Computed values

formula  system  method  remark  result
gaseous PH(CF3)⁻  singlet, anion of: hydrido(trifluoromethyl)phosphorus  ωB97X-D3(BJ)  -  zero point energy (ZPE) 0.582 eV; lowest harmonic vibrational frequency 208 1/cm; largest harmonic wavenumber 2372 1/cm
gaseous AlMe(O2CH)⁻  singlet, rearranged, anion of: (formato)(methyl)aluminium  ωB97X-D3(BJ)  -  zero point energy (ZPE) 1.566 eV
gaseous Bi(SiH3)⁺  doublet, cation of: (silyl)bismuth  ωB97X-D3(BJ)  -  zero point energy (ZPE) 0.653 eV; lowest harmonic vibrational frequency 255 1/cm; largest harmonic wavenumber 2313 1/cm
gaseous Ti(OH)3  name: trihydroxotitanium  ωB97X-D3(BJ)  -  zero point energy (ZPE) 1.025 eV; lowest harmonic vibrational frequency 119 1/cm; largest harmonic wavenumber 3997 1/cm
gaseous Mo(CO)2(PH3)  name: dicarbonyl(phosphine)molybdenum  ωB97X-D3(BJ)  -  zero point energy (ZPE) 1.232 eV
gaseous ZrHF3  name: trifluorohydridozirconium  ωB97X-D3(BJ)  -  zero point energy (ZPE) 0.331 eV; lowest harmonic vibrational frequency 164 1/cm; largest harmonic wavenumber 1758 1/cm
gaseous Ru(allyl)Br(CO)2  name: (allyl)bromodicarbonylruthenium  ωB97X-D3(BJ)  -  zero point energy (ZPE) 2.449 eV
gaseous N2F2  name: difluorodiazene  ωB97X-D3(BJ)  -  zero point energy (ZPE) 0.337 eV
gaseous CF2ClCF2Cl⁺  doublet, much stretched, cation of: 1,2-dichlorotetrafluoroethane  ωB97X-D3(BJ)  DFT may falsely share the charge between the ion's pieces  zero point energy (ZPE) 0.677 eV; lowest harmonic vibrational frequency 37 1/cm; largest harmonic wavenumber 1411 1/cm
gaseous Ti(OMe)3  name: trimethoxotitanium  ωB97X-D3(BJ)  -  zero point energy (ZPE) 3.392 eV
gaseous SiH3(hfac)⁺  doublet, in loosely held pieces, cation of: (hexafluoroacetylacetonato)silane  ωB97X-D3(BJ)  -  zero point energy (ZPE) 2.412 eV
gaseous LuS⁺  singlet, cation of: lutetium monosulfide  ωB97X-D3(BJ)  -  zero point energy (ZPE) 0.034 eV; harmonic vibrational wavenumber 544 1/cm
gaseous SBr  name: sulfur monobromide  ωB97X-D3(BJ)  -  zero point energy (ZPE) 0.030 eV; harmonic vibrational wavenumber 485 1/cm
gaseous Mo(EtCp)(CO)(NO)⁻  doublet, anion of: carbonyl(ethylcyclopentadienyl)(nitrosyl)molybdenum  ωB97X-D3(BJ)  -  zero point energy (ZPE) 4.269 eV
gaseous ZrCl3(NHMe)  name: trichloro(methylamido)zirconium  ωB97X-D3(BJ)  -  zero point energy (ZPE) 1.568 eV
gaseous Te(NCO)2⁺  doublet, cation of: bis(isocyanato)tellurium  ωB97X-D3(BJ)  -  zero point energy (ZPE) 0.732 eV; lowest harmonic vibrational frequency 58 1/cm; largest harmonic wavenumber 2377 1/cm